Simulation summary

Ga$_7$P$_2$As$_3$Sb$_2$ (No. 160) by GGA-PBEsol => volume 23.5 Å³ per atom
Ti$_3$Rh (No. 225) by GGA-PBEsol (remark: not the ground state) => volume 15.0 Å³ per atom
Cu4Sn (I4/m), +1.6% biaxial strain in the (001) plane, other dimensions held by r²SCAN (remark: without LO-TO splitting) => highest zone-center phonon 186 cm⁻¹
KAuO2 (C2/m) by SevenNet-0+D3(BJ) (machine-learned potential) => formation energy -0.84 eV per atom
Sr$_2$Ge$_4$Sb$_3$As (No. 8) by r²SCAN (remark: without LO-TO splitting) => highest zone-center phonon 192 cm⁻¹
LuMgNO (No. 123), on the lattice of LuFeNO by HSE => lowest optical phonon at the zone centre (negative if imaginary) -108.2 cm⁻¹
In5P2AsN2 (R3m) by r2SCAN+SOC => volume 21.9 Å³ per atom
Pt$_4$S$_5$Te$_3$ (No. 156) by r2SCAN+rVV10 => formation energy -0.39 eV per atom
tetragonal copper nitroprusside (FeCuC$_5$N$_6$O), +1.2% biaxial strain in the (001) plane by r2SCAN+rVV10 => volume 19.7 Å³ per atom
Ga6P3AsSb2 (P3m1) by PET-OMAD-S (machine-learned potential) => elastic constant C44 31.54 GPa, Poisson's ratio (Hill average) 0.270, Vickers hardness (empirical estimate) 5.245 GPa, longitudinal speed of sound in a polycrystal 4.711 km/s, transverse speed of sound in a polycrystal 2.646 km/s, elastic Debye temperature 307.6 K
MgScCu$_2$ (No. 225), -2% biaxial strain in the (111) plane by SevenNet-l3i5 (machine-learned potential) => lowest optical phonon at the zone centre (negative if imaginary) 115.4 cm⁻¹
LuAlO$_3$ (No. 11), on the lattice of ScAlO3 by HSE => theoretical smallest direct gap 6.662 eV
Rb$_2$PdF$_5$ (No. 123), at 7.5 GPa by HSE12s (remark: without LO-TO splitting) => highest zone-center phonon 594 cm⁻¹
Sr$_2$GeI$_6$ (No. 166) by optB88-vdW => theoretical band gap 1.89 eV
SrAuSi (I-4m2) by DFT-LDA (remark: doubtful: it includes the strain energy of another functional's geometry) => formation energy -0.63 eV per atom
ZnAlBS$_4$ (No. 82) by B1WC => theoretical band gap 4.04 eV
YSc$_2$C$_2$ (No. 164) by rVV10 (remark: doubtful: it includes the strain energy of another functional's geometry) => energy of mixing from Y3C2 and Sc3C2 in the P-3m1 structure 32.18 meV/atom
SnW$_4$S$_3$Se$_7$ (No. 156) by rVV10 => elastic constant C33 49.12 GPa, elastic constant C44 12.66 GPa, Poisson's ratio (Hill average) 0.258
ε1-Cu3Ge (Pmmn), +1.5% biaxial strain in the (001) plane by HSE => density of states within about 0.2 eV of the Fermi level 0.195 states/eV per atom, mean in-plane stress, positive in tension 2.607 GPa
Tl3OCl (C2/m) by rVV10 => formation energy -0.80 eV per atom
Cs2CdZnF6 (Fm-3m) by GGA-PBEsol => electron effective mass 0.40 electron masses
LaNb$_2$Ru$_3$ (No. 123), +0.8% biaxial strain in the (100) plane by SevenNet-0 (machine-learned potential) (remark: without LO-TO splitting) => highest zone-center phonon 196 cm⁻¹
MgScAuPt (P4mm) by TM => formation energy -0.79 eV per atom
BaCuGe$_2$ (No. 166) by GGA-PBEsol => formation energy -0.39 eV per atom